DFT results

Calculations on an isolated Ni⁰–Kr⁰ atom pair (zero of energy at infinitely separated atoms, lowest electronic state obtained) with scalar-relativistic PBE0 (remark: not checked against measurements) yield a pair potential V(r) at r = 2 Å of 1.171 eV, a pair potential V(r) at r = 2.2 Å of 0.495 eV, a pair potential V(r) at r = 2.4 Å of 0.211 eV, a pair potential V(r) at r = 2.6 Å of 0.100 eV and a pair potential V(r) at r = 2.8 Å of 0.054 eV.